Simulation summary

1. NaGaSe2 (I-42d): the study of doping limits (r²SCAN+rVV10, against HSE06's band edges) n-type doping limit below the conduction-band bottom 0.87 eV
2. Li3MoO4 (I-42m): r²SCAN+U energy of formation -2.16 eV/atom
3. orthorhombic InO4V: HSEsol energy of formation -2.17 eV/atom
4. 8H-ZnS (P63mc): HSE06 calculated band gap 3.39 eV; vs experiment: band gap = 3.83 eV (8H)
5. Y5Ag2Sb2 (Cmce): r²SCAN+rVV10 energy of formation -0.72 eV/atom
6. Hf2RuPdAs2 (I-42d): r²SCAN shear modulus 54 GPa, Young's modulus 146 GPa
7. SnH6C2P2O6 (P63): optB86b-vdW net moment 0.00 μB/atom
8. beta-O7Si2Y2: PBE0 calculated band gap 7.37 eV
9. H4Li2O6W (C2/m): r²SCAN+D4 density 4.55 g/cm³, energy above competing phases 91 meV/atom
10. CaY7Ag2GeSi6As3 (Cm), (31-1) surface: r²SCAN surface energy 1.09 J/m2
11. PbSe4Sr3 (I4/mmm): r²SCAN+rVV10 energy of formation -1.96 eV/atom
12. BCCa2N (Cmcm), (100) slab: r²SCAN ionization energy 3.47 eV
13. O5Sc2Si (P-1): HSE06 volume 11.6 Å³/atom
14. TiSn4O10 (P-1): r²SCAN density 6.43 g/cm³, energy above competing phases 21 meV/atom, cohesive energy 5.21 eV/atom
15. Sc3Zr6Ga2Ge6Te (Pnma): r²SCAN+rVV10 shear modulus 58 GPa, Young's modulus 149 GPa
16. SrCu9Si4 (I4/mcm): r²SCAN shear modulus 77 GPa, Young's modulus 195 GPa
17. SeSi (C2/m): HSE06 calculated band gap 1.43 eV
18. In2K4Pt (P-3m1): HSE06 calculated band gap 0.00 eV
19. Ca6HgI12 (R-3): r²SCAN electron mass in the lightest direction 0.89 mₑ, electron mass in the heaviest direction 0.91 mₑ, electrons' distance to the next band at their edge 0.40 eV, electrons' least distance to the next band, among the states near their edge 0.16 eV, distance from the electrons' edge to the other spin's 0.00 eV, hole mass in the lightest direction 9.58 mₑ
20. Hf3Sc2Si3 (P63/mcm), (0001) slab: r²SCAN work function 3.11 eV
21. Zn7Si3O12Te (P-43n): r²SCAN volume 14.0 Å³/atom
22. AcAl2 (I41/amd), (101) slab: r²SCAN work function 2.77 eV
23. AsBiO4 (I41/amd): HSE06 calculated band gap 4.86 eV
24. Ag15Cd8CuGe8Se32 (P-4): HSEsol calculated band gap 0.83 eV
25. C4Hf4NSc (I4/mmm): r²SCAN net moment 0.00 μB/atom
26. MgSeTe2Zn2 (P3m1): r²SCAN+rVV10 bulk modulus 51 GPa
27. Co4Si9Th7 (P-6), He_i center: r²SCAN binding energy of one added He atom -0.89 eV, volume that one added He atom takes up 4.0 Å³, change of the cell's net moment with one He atom added 0.13 μB
28. Ca2NiSi3 (Fddd), pair: Ni Si: PET-OMATPES, in a cluster expansion on structures that the potential relaxed and DFT didn't ordering energy by a learned potential's cluster expansion 100 meV per atom
29. spinel Sc2Se4Zn: r²SCAN volume 23.8 Å³/atom
30. Cs3RbTlAl3S8 (Cc): r²SCAN energy of formation -1.36 eV/atom
31. ZnCrO4 (Cmcm): HSE06 calculated least direct gap 3.34 eV
32. Dy3Ni3Cu (Cmcm), (021) surface: the study of adsorption in HSE06+D4 (starting from r²SCAN's structures) adsorption energy of H by HSE06+D4 -0.90 eV, adsorption energy of CH3 by HSE06+D4 -0.08 eV, adsorption energy of H less that of CH3 by HSE06+D4 -0.82 eV